DFT results

We ran r2SCAN ΔSCF on a Ga atom (neighbours O at 1.79, 1.81, 1.84 and 1.84 Å; nearest metal In at 2.97 Å; 2.38 Å from the defect) at interstitial H (charge +1; as a hydroxyl; nearest metals Ga at 2.4 Å, Zn at 2.6 Å, Ga at 3.2 Å, In at 3.2 Å and Ga at 3.4 Å) in low-density non-crystalline InGaZnO4 (mass density 4.75 g/cm³) (remark: not checked against measurements; a learned potential made the glass; includes a lasting rearrangement of the glass; without the cell's charged background, about 0.2 eV higher per unit of positive charge) and found that its ΔEB(Ga 2p) with respect to the pristine-film Ga average is -0.16 eV.
We ran r²SCAN on the P63mc phase of GaN incorporating 1.2×10²¹ Mg atoms per cm³ in place of 2.78% of its Ga atoms (periodically doped with neutral impurities, r2SCAN cell parameters from before doping, excluding SOC) (remark: not checked against measurements) and found that its number of valence-band holes per acceptor is 1.
When the bcc Mo(110) / Si-terminated fluorite CoSi2(111) junction (bottom-up sequence, lattice matching 15:8 (surface cells), largest strain 2.4%, in-plane rotation of close-packed rows 5° per successive crystal) is calculated with r²SCAN (remark: an idealized interface; a layer is distorted or partly rebuilt), the net Bader charge per unit area of the lower Mo is 2.6 e/nm² and the net Bader charge per area σ_Bader of the upper CoSi2 is -2.6 e/nm².
When the reaction Ru(dmbd)(CO)3 → C9H9O3Ru* + H* (by C-H scission, on the surface's metal atoms; Ru(dmbd)(CO)3 = tricarbonyl(2,3-dimethylbutadiene)ruthenium) on (2×2) oxygen-covered Ru(0001) surface (¼ ML in threefold hcp sites) (slab cell with a surface area of 1.01 nm²) is calculated with r2SCAN+rVV10 (remark: not checked against measurements), the energy of the adsorbed products relative to the separated reactants is -2.38 eV.
When a surface Ni atom (bonded to 6 Si, and to Ti of the adsorbate; 1.2 Å below the adsorbate-free surface's top heavy atom; one of 2 alike) beside reacted TiCl4 (split into Cl3Ti (on Ni and Si) and Cl (on Si)) on pristine (010) facet of Pnma NiSi (smallest lattice constant b) (θ = 0.89 nm⁻²) is calculated with r2SCAN ΔSCF on r2SCAN+rVV10 geometries (remark: its lab check passed, but had no case like this; the thin slab distorts; the surface is metastable, as it has a lower form; other products may be lower), the Ni 2p3/2 CLS relative to the substrate component is -0.50 eV, the ΔBE_initial(Ni 2p3/2) vs. substrate peak is -0.37 eV and the relaxation contribution to the Ni 2p3/2 chemical shift with respect to the substrate peak is -0.13 eV.
We ran DD-r2SCAN on Al on Hf's site next to interstitial H in monoclinic HfO2 (P21/c) (net spin 1 μB at charge +1 and 0 μB at charge 0) (remark: the same atoms are lower as another defect; the host also self-traps holes; from an extrapolated curve; such barriers missed their lab check, and real ones can be far lower) and found that its classical hole capture barrier at charge 0 from the configuration coordinate diagram is 0.01 eV and its ΔEb for h⁺ capture (Marcus), initial charge state 0 is 0.02 eV.
We ran RPBE//rev-vdW-DF2 on the reaction Rh(MeCp)(chd)(g) + 6 (CH3)2NNH2(g) → Rh(s) + C6H6(g) + 6 CH3NCH2(g) + 6 HCN(g) + 21/2 H2(g) (chd: 1,3-cyclohexadiene) (remark: this method missed its lab check, putting depositions too far uphill) and found that its reaction energy (electronic) is 8.05 eV, its ΔG at 200 °C with each gas at 1 bar is -6.41 eV, its ΔG at 300 °C with each gas at 1 bar is -8.79 eV and its ΔG at 400 °C with each gas at 1 bar is -11.21 eV.
We ran r2SCAN+rVV10 on an N atom (bonded to 2 Ru and Al of the surface) of reacted NF3 (split into N (on Al and Ru) and 3 × F (on Al and Ru)) on pristine RuAl(110) (θ = 1.00 nm⁻²) (remark: other products may be lower) and found that its closest N–Ru contact distance to the surface is 1.84 Å, its longest adsorbate–surface N–Ru bond is 1.85 Å, its r(N_ads–Al_surf) is 2.04 Å and its z coordinate relative to the highest non-hydrogen atom of the slab without adsorbate is 1.1 Å.
We ran transition-state theory on HSE06-D3(BJ)//r2SCAN+rVV10 on the reaction Si-H* + SiCl4 → Si-SiCl3* + HCl (ligand exchange on a hydrogen-ended surface) on H-terminated Si(111) (one H per surface Si atom) (lateral cell size 1.15 nm²) (remark: not checked against measurements) and found that its log10(kf/s⁻¹) at 300 °C starting from the adsorbed pre-reaction complex is -9.7 and its log10(kf/s⁻¹) at 400 °C starting from the adsorbed pre-reaction complex is -6.3.
When polar orthorhombic (Pca21) Hf0.5Zr0.5O2 with Ga on 18.8% of the cation sites and compensating vacancies on 4.69% of the O sites (stress-free, Hf13Zr13Ga6O61 SQS supercell, one configuration) is calculated with r2SCAN+rVV10, the mean net Bader charge of Ga is 1.99 e, the mean net Bader charge of Hf is 2.71 e, the mean net Bader charge of Zr is 2.69 e and the mean net Bader charge of O is -1.35 e.
We ran transition-state theory with Eckart tunneling on PBE0-D3(BJ)//ωB97X-D3(BJ) on the gas-phase reaction CH3CH2OH + Si(OCH3)(OSiH3)3 → CH3OH + Si(OSiH3)3(OCH2CH3) (second reactant: a molecular model of a methoxy group; surface modeled: silica) (remark: not checked against measurements) and found that its log10 of the bimolecular rate constant in cm³/(molecule·s) at 100 °C (high-pressure limit) is -27.1, its log10 of the bimolecular rate constant in cm³/(molecule·s) at 200 °C (high-pressure limit) is -25.0, its log10 of the bimolecular rate constant in cm³/(molecule·s) at 300 °C (high-pressure limit) is -23.5 and its log10 of the bimolecular rate constant in cm³/(molecule·s) at 400 °C (high-pressure limit) is -22.4.
We ran PBEsol on antipolar orthorhombic Pbca Hf0.5Zr0.5O2 with a calcium cation fraction of 3.12% and a compensating oxygen-vacancy concentration of 1.56% of O sites (εxx = εyy = +2% referred to the polar phase's (111) plane, this phase's own lowest-energy orientation, one SQS realization, Zr16Hf15CaO63) (remark: not checked against measurements) and found that its shortest lattice parameter of the pseudocubic cell is 5.070 Å, its length of the middle pseudocubic axis is 5.114 Å and its maximum pseudocubic lattice parameter is 5.288 Å.
We ran r2SCAN+rVV10 on La- and Nb-codoped o-ZrO2 (Pca2₁), La at 6.25% and Nb at 6.25% of the cation sublattice ((001) film, -2% biaxial strain, one Zr28La2Nb2O64 SQS) and found that its mass density is 6.239 g/cm3 and its effective IR-active phonon frequency is 302 cm-1.
We ran LDA on layered hexagonal (held flat) AlN with Gd on 33.3% of the cation sites (clamped to the wurtzite phase's (0001) plane at +2% biaxial strain, one quasi-random Al32Gd16N48 cell) (remark: not checked against measurements) and found that its unit-cell edge length a is 3.393 Å and its unit-cell parameter c is 4.769 Å.
We ran r²SCAN on the Σ89 (13 3 0)[001] symmetric tilt grain boundary in bcc Mo (remark: not checked against measurements) and found that its ideal work of separation is 4.73 J/m2.
When an In atom (bonded to 5 O; 3.66 Å from the defect) at an O vacancy (charge 0; the missing O was bonded to 1 In, 1 Ga and 1 Zn; nearest metals Ga at 1.6 Å, Zn at 1.6 Å, In at 2.0 Å, In at 3.5 Å and Ga at 3.6 Å) in amorphous In-Ga-Zn oxide (In:Ga:Zn = 2:1:2) is calculated with LAK on r2SCAN geometries (remark: such values missed their lab check, which had only other elements; a learned potential made the glass), the nuclear quadrupole interaction constant C_Q(¹¹⁵In) is -214 MHz.